transition-state theory on rev-vdW-DF2//r²SCAN+rVV10 gives CF3C2H4SH adsorbed on amorphous HfO2 surface bearing 6.7 OH groups per nm² (supercell area of 1.19 nm²) (remark: not checked against measurements; one patch of a glass that a learned potential made) an activation energy of non-dissociative desorption at 250 °C (Arrhenius) of 0.81 eV, a log10 of the first-order rate constant for molecular desorption in s⁻¹ at 150 °C of 9.1, a log10 of the first-order rate constant for molecular desorption in s⁻¹ at 250 °C of 10.9, a log10 of the first-order rate constant for molecular desorption in s⁻¹ at 350 °C of 12.1 and a log10 of the first-order rate constant for molecular desorption in s⁻¹ at 450 °C of 13.0.
binary-encounter-Bethe (BEB) theory on Hartree-Fock orbitals with an ωB97M-V threshold gives gaseous BMe(AsH3) (name: (arsine)(methyl)boron) (remark: not checked against measurements; a ground state's spin is unsure) a k_ion (Maxwellian electrons, kBT = 2 eV) of 7.3e-16 m³/s, a k_ion (Maxwellian electrons, kBT = 3 eV) of 4.2e-15 m³/s, a k_ion (Maxwellian electrons, kBT = 5 eV) of 2.1e-14 m³/s and a k_ion (Maxwellian electrons, kBT = 10 eV) of 9.1e-14 m³/s.
r²SCAN+rVV10 predicts that a free-standing TiO2(101) thin film (rutile, P42/mnm, 2 cation layers) (bare surfaces) (remark: not checked against measurements) has a bond length averaged over cation layer 1 as counted from each of the two surfaces of 1.861 angstrom.
r²SCAN+rVV10 predicts that antipolar orthorhombic (Pbca) Hf0.5Zr0.5O2 with Sr on 9.38% of the cation sites and compensating vacancies on 4.69% of the O sites (stress-free, one quasi-random Zr15Hf14Sr3O61 cell) (remark: not checked against measurements) has a short lattice constant of the pseudocubic cell of 5.047 angstrom, an intermediate axis length of the pseudocubic unit cell of 5.154 angstrom and a max(apc, bpc, cpc) of 5.279 angstrom.
HISS gives a-InGaZnO (In:Ga:Zn = 1:4:1) with one O atom replaced by N (O site originally coordinated by three Ga at 1.88, 1.89 and 2.00 Å, Fermi level at the CBM, relative to ½N2 and ½O2) (remark: a learned potential made the glass; not checked against measurements, and a related check on crystals missed; one site in one model; may include the glass's own relaxation; includes a lasting rearrangement of the glass) a formation energy in charge state +1 of 7.05 eV.
r²SCAN+rVV10 gives Al-doped polar orthorhombic ZrO2 (Pca2₁) with Al on 6.25% of cation sites and charge-compensating vacancies on 1.56% of O sites (ε_biax = +1%, (111) film, one Zr30Al2O63 SQS, monodomain, axes: 1 long, 3 along P (P = 0 in fluorite)) (remark: not checked against measurements) a piezoelectric coefficient e33 of -1.21 C m⁻², a piezoelectric coefficient e31 of -1.56 C m⁻², a piezoelectric coefficient e32 of -1.97 C m⁻², a piezoelectric coefficient e15 of -0.25 C m⁻² and a piezoelectric coefficient e24 of 1.13 C m⁻².
PBEsol ΔSCF on r²SCAN+rVV10 geometries gives an O atom (bonded to H and C, and to Al of the surface) of intact adsorbed acetylacetone (enol) on pristine AlN(10-10) (surface coverage 1.08 nm⁻²) (remark: not checked against measurements; at best metastable, as a reacted form is lower) a core-level O 1s binding-energy shift (relative to O bonded to H and C in gaseous Hacac) of 0.17 eV.
r²SCAN+rVV10 predicts that wurtzite-type AlN with magnesium substituted on 33.3% and vanadium on 16.7% of the cation sites (zero stress, one Al24Mg16V8N48 special quasirandom structure (SQS), single-domain) (remark: not checked against measurements) has a piezoelectric coefficient e31 of -0.51 C m⁻², a piezoelectric coefficient e15 of -0.15 C m⁻² and a substrate-clamped piezoelectric coefficient (e31,f) of -1.70 C m⁻².
r²SCAN+rVV10//rev-vdW-DF2 gives OH adsorbed on Ir(111) precovered with 9.7 O per nm² (1.03 nm² cell) (remark: the same calculation in rev-vdW-DF2 missed its lab check on clean surfaces; the layer rearranges into a higher form than its reference, and a lower one may exist; the search may have missed a lower arrangement of the layer) a reaction energy of formation from gaseous H2O and gaseous H2 of 0.61 eV and a weakening of adsorption relative to the clean surface (positive if weaker) of 0.51 eV.
GGA-PBEsol gives tetragonal P42/nmc Hf0.5Zr0.5O2 with Ca substituting 3.12% of the cation sites and charge-compensating vacancies on 1.56% of the O sites (lattice-matched to the polar phase's (001) plane under 0% biaxial strain, own minimum-energy orientation, cation disorder from a single Zr16Hf15CaO63 SQS) (remark: not checked against measurements) a short lattice constant of the pseudocubic cell of 5.039 angstrom, an intermediate axis length of the pseudocubic unit cell of 5.063 angstrom and a max(apc, bpc, cpc) of 5.245 angstrom.
RPBE//r²SCAN+rVV10 gives the ligand transfer F* + Al(CH3)3 → CH3* + AlF(CH3)2, which hands CH3 to a top Zn atom (originally bonded to 4 F and 1 O; already with 1 CH3 in place of as many F; already 4.5 Å from its original site) on fluorinated ZnO(10-10) in the wurtzite structure, 11.9×10¹⁴ F/cm² (cell area 1.34 nm²) (remark: r2SCAN+rVV10 missed its lab check on barriers; a higher saddle may lie on the way; a lower path may exist; the barrier may be largely the molecule's release from another site; the surface is metastable, as it has a lower form) an activation energy from the adsorbed state of 1.01 eV, an ETS − E_separated reactants of 0.06 eV, an Ea,reverse relative to an intermediate of 0.41 eV and an overall barrier including desorption (largest rise from any state to a later one) of 1.01 eV.
r²SCAN+rVV10 gives a surface O atom (bonded to 2 Ta; 3.0 Å below the surface's top heavy atom; one of 10 alike) of amorphous Ta2O5 bearing 4.7 OH groups per square nanometer (remark: one small patch, and a learned potential made the glass; the surface is metastable, as it has a lower form) a minimum bond distance r_min(O–Ta) of 1.91 angstrom and a maximum bond distance r_max(O–Ta) of 1.98 angstrom.
LC-ωPBE-D3(BJ)/SMD//B3LYP-D4 with no outer waters predicts that the aqueous equilibrium [CoCl2(H2O)4] + Cl⁻ ⇌ [CoCl3(H2O)3]⁻ + H2O (remark: the same calculation in ωB97M-V/SMD missed its lab check; the method's mean absolute error on like measurements is 8.8 log units) has a log₁₀ K_bind (25 °C) of 4.6.
r²SCAN gives a Zn atom (bonded to 4 O; to 5 O without the defect; 2.22 Å from the defect) at an O vacancy (charge 0; the missing O was bonded to 2 In and 2 Zn; nearest metals In at 1.7 Å, In at 2.2 Å, Zn at 2.2 Å, Zn at 2.6 Å and In at 3.4 Å) in In-Ga-Zn oxide (amorphous, 4:2:3 metal atomic ratio) (remark: such values missed their lab check; a learned potential made the glass; the sign means little, as η is near 1) a ⁶⁷Zn NQCC (C_Q) of -11.1 MHz and an EFG asymmetry parameter η of 0.96.
rev-vdW-DF2//r²SCAN+rVV10 gives the reaction Ni(NH2)* + Cl* → Ni vacancy + NiCl(NH2)(g) at a top Ni atom (originally bonded to 5 Cl) on NiCl2 (10-14) (cell area 1.44 nm²) (remark: not checked against measurements; its electronic state is in doubt) a ΔE_des of the etch product of 2.96 eV.
non-spin-polarized r²SCAN+rVV10//rev-vdW-DF2 predicts that the reaction AlH3(N(CH3)3)* → AlH2(N(CH3)3)* + H* on IrAl(110) (remark: the same calculation in rev-vdW-DF2 missed its lab check; these minima needn't be the lowest) has a forward barrier height from the neighbouring reactant-side minimum to the transition state of 0.179 eV and an Ea,rev from the local minimum directly following the TS of 0.012 eV.
ωB97X-D3(BJ) gives the gas-phase reaction HfCpCl3 + Si(NH2)(OSiH3)3 → Hf(NH2)Cl3 + Si(OSiH3)3(cyclo[CHCHCHCHCH]) (second reactant: a molecular model of an amino group on oxide; surface modeled: silicon oxynitride) a distance between the newly bonded Hf and N atoms in the first product of 2.00 angstrom, a Mayer bond order (MBO) of the newly formed Hf–N bond in the first product of 1.21, a Hirshfeld atomic charge of hafnium in product 1 of 0.70 e, a Si-C distance (new bond, second product) of 1.87 angstrom, a BO_Mayer(Si–C) of the new bond in product 2 of 0.98 and a q_Hirshfeld(Si) at the reaction site in the second product of 0.56 e.
DD-PBE0 on HSE06 geometries gives an aluminum-on-silicon substitution in 4H-silicon carbide [P6_3mc] (4H polytype, q = 0, S = 1/2, hexagonal Si site, near-C1 symmetry) (remark: the cell is far too small for this state; sensitive to the k-mesh) a spin population summed over all Al atoms of 0.01 electrons, a spin population summed over all C atoms of 0.95 electrons and a spin population summed over all Si atoms of 0.04 electrons.
DD-RSH-CAM gives a carbon-on-nitrogen substitution in GaAl7N8 [Cm] (ordered alloy, 2a site coordinated by 3 Al and 1 Ga at an average distance of 1.91 Å) (remark: an unsure finite-size correction; this method missed its lab check) a (+4/+5) charge transition level above the VBM of 0.43 eV and a (+4/+5) charge transition level below the CBM of 5.56 eV.
HSE06 on r²SCAN geometries gives an O atom (bonded to 2 In and 1 Zn; to 3 In and 1 Zn without the defect; 2.67 Å from the defect) at an O vacancy holding one H (charge -1; as H on metal; the missing O was bonded to 3 In; nearest metals In at 2.0 Å, In at 2.0 Å, In at 2.2 Å, In at 3.3 Å and In at 3.8 Å) in amorphous In-Zn mixed oxide with a molar In-to-Zn ratio of 2:1 (remark: such values missed their lab check; a learned potential made the glass; the structure isn't a minimum in HSE06; it may ionize in a larger cell; metals trap two of the electrons, and in HSE06 such forms are almost never as stable as charge +1; includes a lasting rearrangement of the glass) a NQCC C_Q for ¹⁷O of -3.11 MHz.
r²SCAN on r²SCAN+rVV10 geometries predicts that an F atom (bonded to Al) of intact adsorbed AlF3 on bare Cu(111) (coverage 1.14 per nm²) has a ground-state Bader charge of F of -0.85 e, a q_Bader(F) with the core hole (hole charge included) of -0.04 e and an adsorbate's uptake of Bader electrons in response to core ionisation (overstates the charge transfer) of 0.47.
ωB97M-V/SMD//B3LYP-D4 predicts that the aqueous Si-Si cleavage reaction between HF and the SiF3-SiH3 cluster model of silicon (plus 3 explicit H2O, etchant conc. 1 M, proceeding associatively) (remark: this method missed its lab check) has a ΔG of the reactant complex vs. separated reactants (25 °C) of 21.2 kJ/mol, a ΔG_TS1 vs. isolated reactants (Si–F bond making plus 2 H transfers, T = 25 °C) of 29.2 kJ/mol, a G_rel of the intermediate (adduct, 25 °C, separated reactants as reference) of 8.2 kJ/mol, a Gibbs energy of the second transition state relative to the separated reactants (Si-O forms, Si-Si breaks and H transfer, 25 °C) of 102.9 kJ/mol and a relative free energy of the product complex (PC) at 25 °C, with the sum of the isolated reactants set to zero of -103.8 kJ/mol.
LDA gives Te-doped monoclinic ZrO2 (P21/c) with 6.25% of cation sites substituted (zero external stress, random alloy modelled by one Zr30Te2O64 SQS) a ⟨ε^S⟩, static relative permittivity of 20.7, a minimum principal value of the static relative permittivity tensor at fixed strain of 17.4, an intermediate principal value of the clamped static dielectric tensor of 22.0 and a largest principal static dielectric constant at fixed strain of 22.8.
optB88-vdW//rev-vdW-DF2 predicts that the reaction Al(N(CH3)2)I2* → Al(N(CH3)2)I* + I* on Al-terminated θ-CuAl2(001) (remark: this method puts whole depositions too far uphill) has an energy of reaction with all species adsorbed separately of -0.16 eV.
r²SCAN+rVV10 predicts that wurtzite-type AlN with calcium substituted on 16.7% and zirconium on 16.7% of the cation sites ((0001) thin film under +3% biaxial strain, one quasirandom Al32Ca8Zr8N48 supercell) has an effective number of nearest neighbors of Al of 3.8, a mean bond length around Al of 1.932 angstrom, an effective number of nearest neighbors of Ca of 4.3, a mean bond length around Ca of 2.318 angstrom, an effective number of nearest neighbors of Zr of 4.0 and a mean bond length around Zr of 2.090 angstrom.
r²SCAN gives shear displacement of 1/2[1-11] across the (110) slip plane in nickel monoaluminide (NiAl) [Pm-3m] (ε∥ = −2% (biaxial, in-plane, tension positive)) (remark: not checked against measurements) a γus (normal relaxation only) of 942 mJ/m², a position of the unstable stacking fault as a fraction of the slip vector (normal relaxation only) of 0.6, a τ_max (relaxed only along the normal) of 10.89 GPa and a generalized stacking fault energy (GSFE) at the end of the slip path, relaxed only normal to the fault plane of 761 mJ/m².
HSE06-D3(BJ)//r²SCAN+rVV10 predicts that the etch step (*O)2SiF2 + CH2F2(g) → (*O)SiF3 + *OCH2F (CH2F2 breaking the Si-O back bond; once the site has reacted with 1 HF) on amorphous SiO2 surface bearing 4.1 OH per square nanometer (at the Si atom initially bonded to two F (1.57, 1.58 Å) and two O (1.60, 1.61 Å), 1.61 Å bond cleaved, 1.45 nm² surface cell) (remark: not checked against measurements; one patch of a glass that a learned potential made; one site of one small amorphous model; the surface is metastable, as it has a lower form) has a ΔE_ads prior to reaction (< 0 when bound) of -0.45 eV, a product energy minus the sum of the isolated reactant energies of -0.36 eV and a ΔEr for the best of the sites examined (separated reactants to product) of -0.51 eV.
HSE06 on r²SCAN+rVV10 geometries predicts that a Pca2_1 Hf0.5Zr0.5O2 (100) slab in vacuum (6 cation layers) (polar c axis, alternating Hf and Zr planes, 1 O adsorbed as peroxide on each surface per 26 Å² cell) (remark: not checked against measurements; the k-mesh can miss a band edge) has a surface ionization energy at the positive end of the polarization of 8.01 eV, an IP on the negative side of the polarization of 8.20 eV, an electron affinity (EA) on the face with positive polarisation charge of 2.75 eV, an EA of the negatively polarized surface of 2.94 eV and a computed band gap (counting any surface states) of 5.26 eV.
r²SCAN-D4//ωB97X-D3(BJ) predicts that the gas-phase dissociative ionization e⁻ + SeH(OiPr) → SeH + OiPr⁺ (rearranged) + 2 e⁻ (remark: not checked against measurements) has a thermochemical threshold at 0 K of 7.73 eV.
HSE06 on r²SCAN geometries predicts that the Holt-type inversion boundary lying in the (10-10) plane of gallium arsenide (GaAs) [P6_3mc] (periodic images 31 Å apart) (remark: not checked against measurements) has a computed BGN of 0.272 eV, a valence-band offset relative to the perfect crystal (positive when the edge is higher) of 0.180 eV, a conduction-band-edge shift with respect to the defect-free crystal, ΔE_CBM of -0.091 eV and a computed reference band gap, defect-free bulk of 1.351 eV.
ωB97M-V//PBE0-D3(BJ) predicts that the gas-phase reaction MoCpMe(CO)3 + SiH4 → MoCpH(CO)3 + SiH3Me (remark: not checked against measurements) has a ΔH_rxn at 298 K of -78.2 kJ/mol, a ΔG (298 K, 1 bar) of -87 kJ/mol, a ΔG (500 K, 1 bar) of -93 kJ/mol and a ΔG (700 K, 1 bar) of -99 kJ/mol.
RPBE on rescaled r²SCAN geometries predicts that F bound to the Os vacancy in OsAl [Pm-3m] (remark: not checked against measurements) has a common logarithm of the vacancy content per matrix atom that puts half of the F in F–vacancy complexes at 100 °C of -43.8, a common logarithm of the vacancy content per matrix atom that puts half of the F in F–vacancy complexes at 400 °C of -24.8 and a common logarithm of the vacancy content per matrix atom that puts half of the F in F–vacancy complexes at 800 °C of -15.9.